Simulation summary

[r2SCAN with HSE06 band edges] Sc2Se3 in C2/m, As(Se), Wyckoff site 8j, x = 0.25, y = 0.34, z = 0.76, optimal growth conditions for forming the defect: defect formation energy at the valence band maximum (q = +3) = 1.45 eV, defect formation energy at the valence band maximum (q = +2) = 1.40 eV, defect formation energy at the valence band maximum (q = +1) = 1.27 eV, defect formation energy at the valence band maximum (q = 0) = 1.38 eV, defect formation energy at the valence band maximum (q = -1) = 1.75 eV
[r2SCAN+rVV10 with HSE06 band edges] stibnite Sb2S3 in Pnma, Te on Sb's site, site 4c at 0.03 0.25 0.17: E_ZPL (electron capture, initial charge 0) = 0.93 eV, reorganisation energy λ for electron capture by a centre of charge 0 = 0.51 eV, ⟨ħω⟩ (e⁻ capture, initial q = 0) = 21 meV, Huang–Rhys factor (lower bound) for electron capture in the 0 charge state = 24.8, classical barrier height Eb for radiationless electron capture at defect charge 0 = 0.09 eV, emission peak energy for radiative electron capture in charge state 0 = 0.42 eV